Relaxed structures from a DFT study of an ordered monolayer of the thiol C8H18S (R-SH → RS* + H*, R = octyl, H* on a surface anion) on bare β-Ga2O3(010)

They can include metastable forms, forms that only their symmetry keeps from distorting, and reference structures, such as a clean host or a free molecule. Many lattices were held, and may come from another functional. Learned potentials proposed many of the starting structures, and made any amorphous part.

A slab (8 C, 24 Ga, 18 H, 36 O and 1 S atoms), relaxed in rev-vdW-DF2 with the first 20 atoms held:
87
Lattice="2.8843 11.8541 0 -5.7975 0 0 0 0 36" pbc="T T F"
O -4.342 0.069 1.014
O -4.298 3.641 1.036
O -1.664 3.983 1
O -1.263 7.878 1
O 1.372 8.219 1.035
O 1.416 11.791 1.014
Ga -4.383 1.8 1.404
Ga -0.049 4.481 1.366
Ga -2.877 7.38 1.366
Ga 1.456 10.06 1.404
Ga -1.458 0.983 2.488
Ga -2.792 4.064 2.47
Ga -0.135 7.796 2.471
Ga -1.469 10.877 2.488
O 0.099 5.854 2.574
O -3.025 6.006 2.574
O 0.068 2.008 2.723
O -2.979 2.07 2.684
O 0.053 9.79 2.684
O -2.995 9.852 2.723
O -4.221 3.867 4.149
O -1.588 4.048 4.067
O -1.318 7.797 4.072
O 1.311 7.989 4.147
O -1.43 11.833 4.149
O -1.497 0.038 4.156
Ga 0.024 4.929 4.217
Ga -2.936 6.937 4.219
Ga -4.491 1.883 4.268
Ga 1.561 9.977 4.301
Ga -2.759 4.012 5.565
Ga -0.139 7.864 5.579
Ga -1.486 0.996 5.741
O -3.048 2.058 5.734
O -2.976 5.908 5.742
O 0.055 5.945 5.742
O 0.119 9.8 5.699
Ga -1.423 10.844 5.724
O 0.119 1.903 5.798
O -3.048 9.983 5.824
O -1.547 3.951 7.121
O -1.376 7.882 7.112
O -4.35 3.866 7.227
O 1.416 7.987 7.212
Ga -4.48 1.896 7.321
O -1.348 11.849 7.33
O -1.525 0.035 7.358
Ga -0.039 5.008 7.369
Ga -2.896 6.86 7.374
Ga 1.713 9.951 7.498
Ga -2.874 4.115 8.451
Ga -0.055 7.744 8.454
O -3.08 2.288 8.805
O 0.115 9.56 8.776
Ga -1.711 1.001 8.922
O -0.018 1.822 8.917
O -2.917 5.851 8.909
O -0.002 5.998 8.915
Ga -1.323 10.742 8.86
O -2.969 10.045 9.017
H 0.375 2.175 9.741
S -3.021 0.119 10.622
H 1.115 9.913 10.807
H 0.491 3.849 10.939
H -2.794 3.541 11.206
H -3.883 5.834 11.246
H -0.024 7.78 11.222
H -1.579 9.841 11.235
H -1.387 5.615 11.298
H -2.539 7.823 11.261
C 0.477 10.472 11.504
H -4.883 2.276 11.737
C -4.86 3.375 11.834
C -3.434 3.887 12.043
C -0.76 9.688 11.964
C -3.372 5.411 12.131
C -0.586 8.171 12.094
C -1.951 5.976 12.178
C -1.963 7.502 12.152
H 1.082 10.839 12.348
H 0.286 3.645 12.682
H -1.14 10.108 12.912
H -2.999 3.43 12.952
H -3.939 5.747 13.021
H -2.518 7.886 13.031
H 0.021 7.911 12.981
H -1.42 5.611 13.079
